r2SCAN on r2SCAN+rVV10 geometries predicts that the adsorbed product of the step O-H* + O-GaEt2* → (O)2GaEt* + C2H6 (earlier: GaEt3 binds at O-H and loses Et as C2H6) on a-SiO2 functionalized with OH at 4.1 groups/nm² (coverage 0.69 per nm²) (remark: one small patch, and a learned potential made the glass; the surface is metastable, as it has a lower form; the product may have lower forms) has a vacuum-level shift upon adsorption (vs. the adsorbate-free surface) of -0.28 eV.
r2SCAN+rVV10 predicts that halite-structured Al0.67Sc0.33N with a cation-site Be occupancy of 8.33% and an anion-site O occupancy of 8.33% (stress-free, one quasi-random Al28Sc16Be4N44O4 cell) has a mean Bader charge on Al atoms of 2.53 e, a mean Bader charge on Sc atoms of 1.91 e, a mean Bader charge on Be atoms of 1.73 e, a mean Bader charge on N atoms of -2.32 e and a mean Bader charge on O atoms of -1.54 e.
DFT (r2SCAN) predicts that an O atom (neighbours Ga at 1.84 Å (which has 3 O), Ga at 1.85 Å (4 O), In at 2.23 Å (5 O); 2.95 Å from the defect) at an O vacancy (charge +1; the missing O was bonded to 1 In and 2 Ga; nearest metals Ga at 1.8 Å, Ga at 2.1 Å, In at 2.3 Å, In at 3.1 Å and In at 3.5 Å) in amorphous In-Ga oxide (In:Ga = 2:1) (remark: a learned potential made the glass; it may ionize in a larger cell; this form is never the stable one in HSE06) has a s-orbital spin population in the atom's PAW sphere of 0.005 electrons and a spin-up minus spin-down p occupancy of the atom's PAW sphere of 0.043 electrons.
r2SCAN with semicore states gives an O atom (bonded to 2 In, 1 Ga and 1 Zn at 1.90 to 2.32 Å) in amorphous 4:1:1 indium-gallium-zinc oxide (defect-free, quenched sample 3) (remark: such values missed their lab check; a learned potential made the glass) a NQCC C_Q for ¹⁷O of -2.91 MHz.